First-principles data

Hf6OTl2 [Fm-3m]; DFT (r2SCAN); shear modulus 50.8 GPa; Young's modulus 135 GPa
baddeleyite-type TiO2 [P21/c]; Meep, on r2SCAN with the gap of HSE06; efficiency of a flat lens's zone at 633 nm 61 %
B1 BaO; DFT (r2SCAN); computed least direct gap 2.38 eV; vs experiment: smallest direct gap 3.98 eV (NaCl type, single crystal, 2 K, direct gap at X point)
SiOS [P41]; DFT (r2SCAN); density 2.23 g/cm³; energy above competing phases 157 meV/atom; cohesive energy 5.22 eV/atom
AsKPb(001) slab [Pnma]; r2SCAN+rVV10; surface energy 0.26 J/m2
HoScGa [Pnma]; DFT (r2SCAN); shear modulus 36 GPa; Young's modulus 92 GPa
tetragonal BiIO, gap: HSE06, wavelength: 248, period: 100, width: 30, height: 150; r2SCAN with the gap of HSE06, with independent particles; film's refractive index n at 248 nm 3.46; film's extinction coefficient k at 248 nm 1.77
N4TiZr2 [Pnma]; HSE06, of the electrons alone, at long wavelengths; birefringence 0.205; refractive index 3.088
O6TiV2 [C2/m]; r2SCAN+U; bulk modulus 178 GPa
SSc(10-12) slab [P63/mmc]; r2SCAN+rVV10; surface energy 1.30 J/m2
AsGd3O3 [C2/m]; DFT (r2SCAN); bulk modulus 105 GPa
IrMnSn(010) slab [Cmcm]; DFT (r2SCAN); surface energy 1.48 J/m2
Ga6O14Sr5 [P21/c]; DFT (r2SCAN); energy of formation -2.56 eV/atom
BiLa3O4TeTh [P4mm], temperature: 300; Boltzmann equation in r2SCAN; mean lattice thermal conductivity at 300 K by the Boltzmann equation in r2SCAN 5.91 W/(m K); lattice thermal conductivity in r2SCAN at 300 K in the worst direction 2.44 W/(m K); ratio of the lattice thermal conductivity in r2SCAN at 300 K in the best direction to that in the worst 3.1; mean width of the phonons, as a share of their frequency, in r2SCAN at 300 K 1.6 %; share of the lattice thermal conductivity that is tunnelling between modes at 300 K by the Boltzmann equation in r2SCAN 2.56 %
AsLaSe [Pnma]; DFT (r2SCAN); density 6.27 g/cm³; energy above competing phases 15 meV/atom; cohesive energy 4.89 eV/atom; states at Fermi level 0.00 per eV per atom
O2SbTl [C2/c]; Meep, on r2SCAN with the gap of HSE06; wire-grid extinction ratio at 248 nm 38.8 dB; wire-grid transmittance at 248 nm 42 %
Bi4CoRh3Te4 [R3]; r2SCAN+rVV10; volume 22.8 Å³/atom
HfN4Si2 [R-3m]; HSE06+D3; computed least direct gap 3.41 eV; density 6.57 g/cm³
Au7InGa3Rh3O14 [R3]; DD-r2SCANH with spin-orbit coupling; excess of the least direct gap over the band gap by DD-r2SCANH 0.46 eV
LiPbSc [F-43m]; DFT (r2SCAN); density 5.60 g/cm³; energy above competing phases 154 meV/atom; cohesive energy 3.20 eV/atom
HfZrOsPdSb2 [R3m], (01-15) surface; DFT-PBEsol (remark: may be polar); surface energy 1.79 J/m2
Tl2W3Te7I6 [P31m], (10-12) surface; r2SCAN+rVV10 (remark: may be polar); surface energy 0.12 J/m2
ZnS [F-43m], temperature: 300; Boltzmann equation in PET-MAD, on a structure that the potential relaxed and DFT didn't; share of the lattice thermal conductivity that is tunnelling between modes at 300 K by the Boltzmann equation in a learned potential 1.00 %; share of the heat-carrying phonons' scattering that is by four-phonon collisions at 300 K by the Boltzmann equation in a learned potential 23.0 %; free path beyond which half of the heat is carried at 300 K by the Boltzmann equation in a learned potential 411.7 nm; lattice thermal conductivity along a at 300 K by the Boltzmann equation in a learned potential 44.33 W/(m K); lattice thermal conductivity along b at 300 K by the Boltzmann equation in a learned potential 44.33 W/(m K); lattice thermal conductivity along c at 300 K by the Boltzmann equation in a learned potential 44.33 W/(m K); vs experiment: thermal conductivity 27.2 W/(m K) (298 K, multispectral-grade CVD), thermal conductivity 0.27 W/(cm K) (cubic, 300 K)
AgCa2O3 [Immm]; DFT (r2SCAN); volume 13.7 Å³/atom